YTc2 (space group P63/mmc)
functional: r²SCAN
worst-axis resistivity scaling figure of merit ρ0 × λ: 13.0 ×10⁻¹⁶ Ω m²

tetragonal HfNi₄Ga₃ (space group P4/mmm)
functional: r²SCAN
worst-axis resistivity scaling figure of merit ρ0 × λ: 10.7 ×10⁻¹⁶ Ω m²

monoclinic Sc₆GaAs₂S₃ (space group C2/m)
functional: r²SCAN
worst-axis resistivity scaling figure of merit ρ0 × λ: 30.4 ×10⁻¹⁶ Ω m²

CaScP (space group I4/mmm)
functional: r²SCAN
worst-axis resistivity scaling figure of merit ρ0 × λ: 107 ×10⁻¹⁶ Ω m²
spin polarisation of the current: 35 %

tetragonal VPt₂Au (space group P4/mmm)
functional: r²SCAN
worst-axis resistivity scaling figure of merit ρ0 × λ: 17.7 ×10⁻¹⁶ Ω m²

tetragonal Ru₂PtGa₄ (space group I4/mmm)
functional: r²SCAN
worst-axis resistivity scaling figure of merit ρ0 × λ: 15.9 ×10⁻¹⁶ Ω m²

rhombohedral Ba₈CuAu₃ (space group R-3m)
functional: r2SCAN+rVV10
worst-axis resistivity scaling figure of merit ρ0 × λ: 45.6 ×10⁻¹⁶ Ω m²
spin polarisation of the current: -14 %

PdAgGa3 (space group C2/m)
functional: r²SCAN
worst-axis resistivity scaling figure of merit ρ0 × λ: 20.0 ×10⁻¹⁶ Ω m²